- diamond-cubic germanium (Fd-3m, #227), divacancy (V2): HSE06 total magnetization for charge state q = -3 1 μ_B, total magnetization for charge state q = -4 0 μ_B